DFT results

tetragonal InGa$_2$P$_3$ in I-4m2, #119, neutral missing gallium atom, 30-atom supercell, referenced to the pure elements / MACE-MPA-0 (machine-learned potential) / E$_f$: 2.66 eV